First-principles data

According to PBEsol ΔSCF on r2SCAN+rVV10 geometries, a surface Ta atom (bonded to 10 Ta, and to 2 F of the adsorbate; level with the adsorbate-free surface's top heavy atom) beside reacted ClF3 (split into Cl (on Ta) and 3 × F (on Ta)) on uncovered (110) face of tantalum (coverage 0.81 per nm²) (remark: its lab check passed, but had no case like this; other products may be lower) has a BE(Ta 4f7/2) relative to the Fermi edge with single-line experimental calibration of 22.38 eV and a binding energy offset of the tantalum 4f7/2 photoemission peak from the substrate's own peak of 0.82 eV.
At the PBEsol ΔSCF on r2SCAN+rVV10 geometries level, a Ta atom (in C8H24N4Ta; bonded to 4 N, and to O of the surface) of the adsorbed product of the step O-H* + Ta(NMe2)5 → O-Ta(NMe2)4* + HNMe2 on hydroxylated wurtzite ZnO(10-10) (OH_t 3.0 nm⁻², OH_br 3.0 nm⁻², H2O 3.0 nm⁻²) (coverage 0.75 per nm²) (remark: its lab check passed, but had no case like this; its calibration, in a metal, may not carry over; the product may have lower forms; less sure for a transition metal in a compound) shows a Ta 4f7/2 core-level binding energy (CLBE, from the surface's pre-adsorption vacuum level, aligned to one measured peak) of 28.48 eV.